First-principles data

wurtzite ZnO with Sr on 4.17% of the cation sites, stress-free, one quasi-random Zn46Sr2O48 cell, single domain by r²SCAN (remark: not checked against measurements) -> piezoelectric constant e33 1.29 C/m², piezoelectric constant e31 -0.62 C/m², piezoelectric constant e15 -0.50 C/m², piezoelectric constant e31,f of a clamped film -1.31 C/m²
gaseous SeMe(NHMe), name: methyl(methylamido)selenium by binary-encounter-Bethe (BEB) theory on Hartree-Fock orbitals with an ωB97M-V threshold (remark: not checked against measurements) -> total electron-impact ionization cross section at 10 eV 0.420 Å², total electron-impact ionization cross section at 12 eV 1.14 Å², total electron-impact ionization cross section at 15 eV 2.43 Å², total electron-impact ionization cross section at 20 eV 5.04 Å², total electron-impact ionization cross section at 30 eV 8.79 Å², total electron-impact ionization cross section at 50 eV 11.8 Å²
WOCl$_4$ adsorbate on the clean (110) surface of tungsten, coverage 0.88 per nm², intact by r2SCAN+rVV10 (remark: this method missed its lab check; partly dissociated, with a bond stretched by over 18%; at best metastable, as a reacted form is lower in r2SCAN+rVV10) -> adsorption energy (negative if bound) -5.27 eV
surface decomposition of AlHI* to AlH* + I* on the Al termination of Al$_3$Ta(110) by RPBE//rev-vdW-DF2 (remark: this method puts whole depositions too far uphill) -> reaction energy (each species adsorbed separately) 0.36 eV
organosilicate glass (SiCOH) with CH2 as a quarter of its bridges (modelled as Si32C16O48H32), reaction Si-C + H2 → Si-H + H-C of one molecule with one Si-C bond, at one 1.87 Å bond picked as typical, with the attacked Si bonded to 1 O and 3 C, and the leaving C to 2 H and 2 Si at angles of 109°, 110° and 116° to the bond by r2SCAN+rVV10 (remark: the glass is a bond-switching model) -> zero-point correction to the energy of the molecule beside the bond before it reacts (relative to the free gas and the empty glass) 0.06 eV, zero-point correction to the reaction energy (from the free gas and the empty glass) 0.25 eV
gas-phase dissociative ionization e⁻ + Al(EtCp)Me2 → AlMe2⁺ + EtCp + 2 e⁻ by B2GP-PLYP-D3(BJ)//ωB97X-D3(BJ) (remark: not checked against measurements) -> thermochemical threshold energy at 0 K 9.45 eV
Si$_{0.5}$Ge$_{0.5}$(100)-2×1 surface with one hydrogen atom bonded to each end of every dimer, reaction Si-H* + AsH3 → Si-AsH2* + H2, 1.22 nm² cell, gas at 10 Pa by transition-state theory on r2SCAN+rVV10 (remark: this method missed its lab check on sticking probabilities; one random arrangement of the alloy; with estimated vibrations) -> log10 of the prefactor of the reaction from the adsorbed state in s⁻¹ (250 °C) 11.9, log10 of the rate constant of the reaction from the adsorbed state in s⁻¹ (250 °C) -6.9
alpha-diarsenic triselenide, Mo$_{\mathrm{i}}$ by G0W0 from r2SCAN + r2SCAN+rVV10 relaxation energies (remark: a lower state may be missing; less sure for a partly filled d or f shell; not converged with the cell's size; not checked against measurements) -> transition level above valence band (+1/0) 0.98 eV, transition level above valence band (0/-1) 1.42 eV
hydroxylated ($\bar{1}$11) surface of monoclinic HfO$_2$ with 2.3 terminal and 2.3 bridging OH groups per nm², C atom (bonded to 2 H, C and Si) of intact adsorbed (3-aminopropyl)triethoxysilane, coverage 0.76 per nm² by PBEsol ΔSCF on r2SCAN+rVV10 geometries (remark: not checked against measurements; partly dissociated, with a bond stretched by over 18%; a bond of the surface opens) -> core-level C 1s binding-energy shift (relative to C bonded to 2 H, C and Si in gaseous APTES) -0.77 eV
calcium difluoride (Fm$\bar{3}$m), fluorite-type structure, in tension along [111], other stresses relaxed by r²SCAN (remark: past the first instability in r2SCAN) -> stiffness of the softest long-wavelength acoustic wave (at 12.5% tensile strain) 10.4 GPa
gas-phase reaction BH3(NHMe2) → BH3 + HNMe2 by a collision-limit estimate on CCSD(T)//PBE0-D3(BJ) (remark: not checked against measurements) -> log10 of an upper bound on the high-pressure rate constant in s⁻¹ (200 °C) 1.4, log10 of an upper bound on the high-pressure rate constant in s⁻¹ (300 °C) 4.3, log10 of an upper bound on the high-pressure rate constant in s⁻¹ (400 °C) 6.3
decomposition of adsorbed SiICH₃ to adsorbed SiCH₃ and adsorbed I on silicon-terminated TiSi(210) (indexed with b < c < a) by harmonic transition-state theory on optB88-vdW//rev-vdW-DF2 (remark: the same calculation in rev-vdW-DF2 missed its lab check on barriers) -> log10 of the forward rate constant in s⁻¹ (200 °C) 11.0, log10 of the forward rate constant in s⁻¹ (300 °C) 11.3, log10 of the forward rate constant in s⁻¹ (400 °C) 11.6, log10 of the backward rate constant in s⁻¹ (300 °C, per site at unit coverages) 13.1
stack of α-In2Se3 (fourfold side up), α-In2Se3 (fourfold side down) and α-In2Se3 (fourfold side down) (bottom to top) in AcBbA BcCaB CaAbC stacking, sites lettered from the bottom, anions in capitals by optB86b-vdW (remark: not checked against measurements; rough, as the gap is nearly or fully closed) -> mean electrostatic potential at layer 2's atoms minus layer 1's (from the bottom) 151.5 mV, mean electrostatic potential at layer 3's atoms minus layer 2's (from the bottom) -805.7 mV
gaseous [(CuF)2]⁺, doublet, cation of: copper monofluoride dimer by ωB97X-D3(BJ) -> Cu-Cu distance 3.753 Å, shortest Cu-F distance 1.696 Å
the gas-phase dissociation Ge(dmamp)2 → Ge(dmamp) + dmamp, dmamp: 1-dimethylamino-2-methyl-2-propoxo by PBE0-D3(BJ)//ωB97X-D3(BJ) (remark: not checked against measurements) -> bond dissociation energy at 0 K 3.84 eV
formation of MoO$_2$(NH$_2$)* and H* from MoO(NH$_2$)(OH)* on the Mo/N-terminated β-Mo$_2$N(001) slab by rev-vdW-DF2 (remark: this method missed its lab check) -> activation barrier from the adsorbed reactant 0.95 eV